Simulation summary

ErNb4C5 (R-3m); r2SCAN meta-GGA; logarithmic mean energy of the phonons that couple in r2SCAN: 23.9 meV; London penetration depth without defects in r2SCAN: 60 nm; coherence length without defects in r2SCAN: 21 nm; spread of the superconducting gap over the Fermi surface in r2SCAN: 35 %; product of λ and the phonons' mean square energy in r2SCAN: 1345 meV²; depairing current density without defects: 132 MA/cm²
Li2Ca3C4 (I4/mmm); r2SCAN meta-GGA; logarithmic mean energy of the phonons that couple in r2SCAN: 24.4 meV; London penetration depth without defects in r2SCAN: 90 nm; coherence length without defects in r2SCAN: 111 nm; spread of the superconducting gap over the Fermi surface in r2SCAN: 62 %; product of λ and the phonons' mean square energy in r2SCAN: 778 meV²; thermodynamic critical field at 0 K: 26 mT
AgTe2 (Pa-3); r2SCAN meta-GGA; logarithmic mean energy of the phonons that couple in r2SCAN: 6.9 meV; London penetration depth without defects in r2SCAN: 76 nm; coherence length without defects in r2SCAN: 130 nm; spread of the superconducting gap over the Fermi surface in r2SCAN: 29 %; product of λ and the phonons' mean square energy in r2SCAN: 59 meV²
ScMo2B4 (Immm); r2SCAN meta-GGA; logarithmic mean energy of the phonons that couple in r2SCAN: 29.4 meV; London penetration depth without defects in r2SCAN: 52 nm; coherence length without defects in r2SCAN: 901 nm; spread of the superconducting gap over the Fermi surface in r2SCAN: 102 %; product of λ and the phonons' mean square energy in r2SCAN: 683 meV²
PtAu2 (I4/mmm); r2SCAN meta-GGA; logarithmic mean energy of the phonons that couple in r2SCAN: 8.7 meV; product of λ and the phonons' mean square energy: 22 meV²
La6PbBi (Fm-3m); r2SCAN meta-GGA; logarithmic mean energy of the phonons that couple in r2SCAN: 6.1 meV; London penetration depth without defects in r2SCAN: 74 nm; coherence length without defects in r2SCAN: 26 nm; spread of the superconducting gap over the Fermi surface in r2SCAN: 22 %; product of λ and the phonons' mean square energy in r2SCAN: 75 meV²; depairing current density without defects: 71 MA/cm²
La3Al (Pm-3m); r2SCAN meta-GGA; logarithmic mean energy of the phonons that couple in r2SCAN: 6.3 meV; London penetration depth without defects in r2SCAN: 95 nm; coherence length without defects in r2SCAN: 5 nm; spread of the superconducting gap over the Fermi surface in r2SCAN: 16 %; product of λ and the phonons' mean square energy in r2SCAN: 184 meV²
Ti2Cu2SiP (P4mm); r2SCAN meta-GGA; logarithmic mean energy of the phonons that couple in r2SCAN: 24.4 meV; product of λ and the phonons' mean square energy in r2SCAN: 208 meV²
TiTcSb (I4/mmm); r2SCAN meta-GGA; logarithmic mean energy of the phonons that couple in r2SCAN: 17.3 meV; London penetration depth without defects: 74 nm; coherence length without defects in r2SCAN: 129 nm; spread of the superconducting gap over the Fermi surface in r2SCAN: 60 %; product of λ and the phonons' mean square energy in r2SCAN: 217 meV²
CaCuSi (P-6m2); r2SCAN meta-GGA; logarithmic mean energy of the phonons that couple in r2SCAN: 18.8 meV; London penetration depth without defects in r2SCAN: 43 nm; coherence length without defects in r2SCAN: 6187 nm; product of λ and the phonons' mean square energy in r2SCAN: 192 meV²
LaIrSi2P (I4mm); r2SCAN meta-GGA; logarithmic mean energy of the phonons that couple in r2SCAN: 19.2 meV; London penetration depth without defects in r2SCAN: 60 nm; coherence length without defects in r2SCAN: 308 nm; spread of the superconducting gap over the Fermi surface in r2SCAN: 34 %; product of λ and the phonons' mean square energy in r2SCAN: 331 meV²
LaIrGe (I41md); r2SCAN meta-GGA; logarithmic mean energy of the phonons that couple in r2SCAN: 8.9 meV; product of λ and the phonons' mean square energy in r2SCAN: 51 meV²
RaSr4 (I4/m); r2SCAN meta-GGA; logarithmic mean energy of the phonons that couple in r2SCAN: 4.9 meV; product of λ and the phonons' mean square energy in r2SCAN: 9 meV²
Ra7BaPt (I4mm); r2SCAN meta-GGA; logarithmic mean energy of the phonons that couple in r2SCAN: 4.0 meV; product of λ and the phonons' mean square energy in r2SCAN: 3 meV²
PtAg3 (Pm-3m); r2SCAN meta-GGA; logarithmic mean energy of the phonons that couple in r2SCAN: 11.8 meV; product of λ and the phonons' mean square energy in r2SCAN: 25 meV²
Li5CuSi2 (P-4m2); r2SCAN meta-GGA; logarithmic mean energy of the phonons that couple in r2SCAN: 24.6 meV; London penetration depth without defects in r2SCAN: 41 nm; coherence length without defects in r2SCAN: 4071 nm; product of λ and the phonons' mean square energy in r2SCAN: 356 meV²
Ti2InN (R-3m); r2SCAN meta-GGA; logarithmic mean energy of the phonons that couple in r2SCAN: 25.4 meV; London penetration depth without defects in r2SCAN: 74 nm; coherence length without defects in r2SCAN: 60 nm; spread of the superconducting gap over the Fermi surface in r2SCAN: 100 %; product of λ and the phonons' mean square energy in r2SCAN: 633 meV²
BaCu2 (P6/mmm); r2SCAN meta-GGA; logarithmic mean energy of the phonons that couple in r2SCAN: 10.3 meV; product of λ and the phonons' mean square energy in r2SCAN: 33 meV²
Li5AgSi2 (P-4m2); r2SCAN meta-GGA; logarithmic mean energy of the phonons that couple in r2SCAN: 21.9 meV; London penetration depth without defects in r2SCAN: 42 nm; coherence length without defects in r2SCAN: 1486 nm; product of λ and the phonons' mean square energy in r2SCAN: 352 meV²
rock-salt SnP (Fm-3m); r2SCAN meta-GGA; logarithmic mean energy of the phonons that couple in r2SCAN: 19.7 meV; London penetration depth without defects in r2SCAN: 28 nm; coherence length without defects in r2SCAN: 504 nm; spread of the superconducting gap over the Fermi surface in r2SCAN: 39 %; product of λ and the phonons' mean square energy in r2SCAN: 270 meV²
CaBeSi (P-6m2); r2SCAN meta-GGA; logarithmic mean energy of the phonons that couple in r2SCAN: 29.7 meV; London penetration depth without defects in r2SCAN: 69 nm; coherence length without defects in r2SCAN: 1036 nm; spread of the superconducting gap over the Fermi surface in r2SCAN: 104 %; product of λ and the phonons' mean square energy in r2SCAN: 595 meV²
Li3MgB4 (P-6m2); r2SCAN meta-GGA; logarithmic mean energy of the phonons that couple in r2SCAN: 51.7 meV; London penetration depth without defects in r2SCAN: 47 nm; coherence length without defects in r2SCAN: 123 nm; spread of the superconducting gap over the Fermi surface in r2SCAN: 232 %; product of λ and the phonons' mean square energy in r2SCAN: 2104 meV²
BaPtAs (P-6m2); r2SCAN meta-GGA; logarithmic mean energy of the phonons that couple in r2SCAN: 8.5 meV; London penetration depth without defects in r2SCAN: 61 nm; coherence length without defects in r2SCAN: 97 nm; spread of the superconducting gap over the Fermi surface in r2SCAN: 39 %; product of λ and the phonons' mean square energy in r2SCAN: 92 meV²
Li2HgCd (Fm-3m); r2SCAN meta-GGA; logarithmic mean energy of the phonons that couple in r2SCAN: 8.4 meV; London penetration depth without defects in r2SCAN: 31 nm; coherence length without defects in r2SCAN: 874 nm; spread of the superconducting gap over the Fermi surface in r2SCAN: 19 %; product of λ and the phonons' mean square energy in r2SCAN: 173 meV²
CsCl-type TiTc; r2SCAN meta-GGA; logarithmic mean energy of the phonons that couple in r2SCAN: 21.7 meV; London penetration depth without defects in r2SCAN: 31 nm; coherence length without defects in r2SCAN: 707 nm; spread of the superconducting gap over the Fermi surface in r2SCAN: 41 %; product of λ and the phonons' mean square energy in r2SCAN: 262 meV²; thermodynamic critical field at 0 K: 12 mT
CaCuH3 (Pm-3m); r2SCAN meta-GGA; logarithmic mean energy of the phonons that couple in r2SCAN: 73.5 meV; product of λ and the phonons' mean square energy in r2SCAN: 1921 meV²
Nb2CN (R-3m); r2SCAN meta-GGA; logarithmic mean energy of the phonons that couple in r2SCAN: 23.4 meV; London penetration depth without defects in r2SCAN: 39 nm; coherence length without defects in r2SCAN: 67 nm; spread of the superconducting gap over the Fermi surface in r2SCAN: 23 %; product of λ and the phonons' mean square energy in r2SCAN: 874 meV²
LaRu2Ga2B (P4/mmm); r2SCAN meta-GGA; logarithmic mean energy of the phonons that couple in r2SCAN: 18.4 meV; product of λ and the phonons' mean square energy: 89 meV²
RaBaBi (I4/mmm); r2SCAN meta-GGA; logarithmic mean energy of the phonons that couple in r2SCAN: 4.3 meV; product of λ and the phonons' mean square energy: 9 meV²
Li2RhH3 (Immm); r2SCAN meta-GGA; logarithmic mean energy of the phonons that couple in r2SCAN: 60.4 meV; London penetration depth without defects in r2SCAN: 38 nm; coherence length without defects in r2SCAN: 1326 nm; spread of the superconducting gap over the Fermi surface in r2SCAN: 90 %; product of λ and the phonons' mean square energy in r2SCAN: 2985 meV²
PdIn2Te3 (R-3m); r2SCAN meta-GGA; logarithmic mean energy of the phonons that couple in r2SCAN: 6.6 meV; London penetration depth without defects in r2SCAN: 57 nm; coherence length without defects in r2SCAN: 98 nm; spread of the superconducting gap over the Fermi surface in r2SCAN: 43 %; product of λ and the phonons' mean square energy in r2SCAN: 71 meV²
SrPdSi3 (I4mm); r2SCAN meta-GGA; logarithmic mean energy of the phonons that couple in r2SCAN: 20.1 meV; London penetration depth without defects in r2SCAN: 47 nm; coherence length without defects in r2SCAN: 249 nm; spread of the superconducting gap over the Fermi surface in r2SCAN: 47 %; product of λ and the phonons' mean square energy in r2SCAN: 357 meV²